Task: estimate the r2SCAN+rVV10 result for CsTaSeF4 (P4).
Answer: formation enthalpy -2.92 eV/atom

Q: What does r2SCAN+U give for MnCoF4 (P4/mmm)?
A: The formation enthalpy is -2.62 eV/atom.

Task: estimate the r²SCAN result for PbSrF5 (Cmcm).
Answer: formation enthalpy -3.15 eV/atom

Task: estimate the r2SCAN+rVV10 result for PdLi2Br6 (P-31m).
Answer: formation enthalpy -0.95 eV/atom

Q: What does r²SCAN give for TiLi2S2 (P-3m1)?
A: The formation enthalpy is -1.42 eV/atom.

Task: estimate the r²SCAN result for Ti4Li2N5 (P-3m1).
Answer: formation enthalpy -1.62 eV/atom

Task: estimate the r²SCAN result for NaCa(CN2)(N3) (P2/m).
Answer: formation enthalpy -0.55 eV/atom

Task: estimate the r²SCAN result for Mg2Zn3Si4As9 (C2).
Answer: formation enthalpy -0.30 eV/atom

Task: estimate the r²SCAN result for Ni2Li3 (I4_1/amd).
Answer: formation enthalpy 0.33 eV/atom

Q: What does r2SCAN+rVV10 give for Bi5TiSr3 (P6_3/mcm)?
A: The formation enthalpy is -0.71 eV/atom.

Task: estimate the PBEsol result for Pd2SrH2 (I-4m2).
Answer: formation enthalpy -0.45 eV/atom

Q: What does r²SCAN give for LaMg2 (P63/mmc)?
A: The formation enthalpy is -0.14 eV/atom.

Q: What does r²SCAN give for PtPdLi2H2 (Cmmm)?
A: The formation enthalpy is -0.46 eV/atom.

Q: What does r2SCAN+rVV10 give for SnKSeCl (Pmn2_1)?
A: The formation enthalpy is -1.34 eV/atom.

Q: What does r²SCAN give for LiBH3 (C2/c)?
A: The formation enthalpy is -0.37 eV/atom.

Q: What does r2SCAN+rVV10 give for CdP4 (P21/c)?
A: The formation enthalpy is -0.14 eV/atom.

Q: What does r²SCAN give for Pt2HgZn (Pmmm)?
A: The formation enthalpy is -0.29 eV/atom.

Q: What does HSE06 give for AlCuGe2As4 (I-4)?
A: The formation enthalpy is -0.21 eV/atom.

Task: estimate the r2SCAN+rVV10 result for YP3 (R-3m).
Answer: formation enthalpy -0.76 eV/atom

Q: What does HSE06 give for Li2CaSbH (P4/mmm)?
A: The formation enthalpy is -0.73 eV/atom.

Task: estimate the PBEsol result for Be3Ni4Si3 (Pm).
Answer: formation enthalpy -0.51 eV/atom

Q: What does r²SCAN give for CuNaCl2 (I4/mcm) (ISPIN = 1)?
A: The formation enthalpy is -1.23 eV/atom.

Q: What does r²SCAN give for InMg2CsBr6 (P-6m2)?
A: The formation enthalpy is -1.59 eV/atom.

Task: estimate the r²SCAN result for RuVP (Pnma).
Answer: formation enthalpy -0.80 eV/atom

Task: estimate the r²SCAN result for Ag5CaP (P4/nmm).
Answer: formation enthalpy -0.33 eV/atom

Q: What does r2SCAN+rVV10 give for InCsPo2 (C2/c)?
A: The formation enthalpy is -0.71 eV/atom.

Task: estimate the r2SCAN+rVV10 result for LaLiRb2I6 (I4/m).
Answer: formation enthalpy -1.65 eV/atom

Task: estimate the r²SCAN result for silver(I) metaphosphate (P2_12_12_1).
Answer: formation enthalpy -1.69 eV/atom

Task: estimate the r2SCAN+rVV10 result for PtCs3F (Pm-3m).
Answer: formation enthalpy -1.16 eV/atom

Task: estimate the r²SCAN result for Be3NiCo (P4/mmm).
Answer: formation enthalpy -0.31 eV/atom

Task: estimate the r²SCAN result for SnTiPb2O6 (I4mm).
Answer: formation enthalpy -2.04 eV/atom

Q: What does r²SCAN give for Y3ThZn4 (Im-3m)?
A: The formation enthalpy is -0.32 eV/atom.